DFT results

| formula | system | theory | remark | monolayer 2D elastic constant C12 [N/m] |
|---|---|---|---|---|
| parallel-stacked GaTe bilayer (GaSe structure) along the AbbA BccB → AbbA CaaC sliding path | sites lettered from the bottom, anions in capitals | r2SCAN+rVV10 | not checked against measurements | 14.5 |